Computed values

Q: What does r2SCAN meta-GGA give for a (101)-oriented BaCaSb surface [P4/nmm, No. 129] (film 12.9 angstroms in thickness)?
A: The specific surface energy is 0.49 J/m^2.

Task: estimate the r2SCAN meta-GGA result for a neutral Na vacancy in NaBa3IrO6 [R-3c] (44-atom cell).
Answer: density of states N(E) averaged over approximately E_F ± 0.4 eV 0.318 states/eV per atom, degree of spin polarisation around E_F -95.61 %, total spin moment per cell 9 μB and maximum local spin moment 1.130 μB

Q: What does DFT (PBEsol) give for the (0001) surface of Rh2Pt [P-3m1] (6.6 Å film)?
A: The specific surface energy is 2.67 J/m^2.

Q: What does r²SCAN+D4 give for a neutral Zn-on-Te antisite in ZnTe [P-3m1] (36-atom cell, Zn-rich)?
A: The formation enthalpy is 2.57 eV.

Task: estimate the MACE-MPA-0 (machine-learned potential) result for Na2MgZrSe4 [P2/m, No. 10].
Answer: shear modulus (VRH average) 24.84 GPa, modulus of elasticity (Hill average) 62.07 GPa, isotropic Poisson ratio (VRH) 0.249, aggregate compressional wave velocity V_P 4.214 km/s, S-wave velocity of the polycrystalline material 2.434 km/s and θ_D from the mean sound velocity 280.3 K

Q: What does DFT (PBEsol) give for Nb2FeGa3 [P63/mmc, No. 194]?
A: The lattice constant a is 5.028 Å and the c-axis lattice parameter is 7.848 Å.

Task: estimate the DFT (PBEsol) result for Cu3NiSe4 [P-43m, No. 215].
Answer: computed band gap 0.00 eV

Q: What does HSE06 hybrid DFT give for the (101) surface of Tl2SeBr6 [I4/m] (11.8 Å film)?
A: The electron affinity χ is 4.35 eV.

Q: What does HSEsol give for the (10-10) surface of ScOsGe [P-62m] (12.0 Å film) (remark: doubtful)?
A: The workfunction is 4.26 eV.

Task: estimate the r²SCAN+D3(BJ) result for an isolated sheet of LuHCl [R-3m, No. 166] (3L) (remark: doubtful).
Answer: mean interlayer distance 8.948 Å

Q: What does DFT (PBEsol) give for a (010)-oriented MgCdZnTe3 surface [Imm2, No. 44] (film 6.7 angstroms in thickness)?
A: The specific surface energy is 0.34 J/m^2.

Q: What does TM give for TiSnS2Se2 [Imm2, No. 44]?
A: The density of states N(E) averaged over approximately E_F ± 0.4 eV is 0.241 states/eV per atom.